Simulation summary

* BeSe2Zn [P-4m2]: DFT-PBEsol static dielectric constant 9.1
* ordered AgBTe0.5SSe0.5 [C2], +3.6% (001) biaxial strain: DFT (r2SCAN) static dielectric constant 11.6
* SrSnHgO2Cl2 [Cm]: DFT-PBEsol static dielectric constant 15.4
* Ba3As3P3N8O6 [P1]: DFT-PBEsol (remark: doubtful: the cell isn't fully relaxed) static dielectric constant 12.7
* IKO6Sr2 [R-3], (11-20)-plane biaxial strain: +1.5%, cell clamped out of plane: DFT (r2SCAN) static dielectric constant 10.0
* BaLi2Se2 [P-3m1], lattice fixed to that of Li2SrSe2: DFT-PBEsol static dielectric constant 9.4
* Au3FrS2 [C2/m]: DFT-PBEsol static dielectric constant 8.7
* GeHfIrLi [F-43m]: DFT (r2SCAN) static dielectric constant 25.9